Computed values

| formula | theory | remark | desorption rate constant at 200 °C, log10(k/s⁻¹) | desorption rate constant at 300 °C, log10(k/s⁻¹) | desorption rate constant at 400 °C, log10(k/s⁻¹) |
|---|---|---|---|---|---|
| adsorbed HI on the Al/Cu-terminated (001) facet of the η2 phase of CuAl (lattice parameters a > c > b) | detailed balance with unit sticking on rev-vdW-DF2 | this method missed its lab check on binding energies; some starts fell apart, so it may be short-lived | 10.9 | 11.5 | 11.8 |